compound  symmetry  theory  highest polar longitudinal frequency [cm-1]
AuGaSe2  P42/m  r²SCAN and r²SCAN+rVV10  263